According to r2SCAN (on a learned potential's structures, which DFT didn't relax again where its forces were small, with any size correction from that potential's own relaxations), Ca2NH (R-3m) (ion: H, by: vacancy, directions: 1) has a diffusion barrier of hydrogen vacancies along the easiest route of 0.67 eV.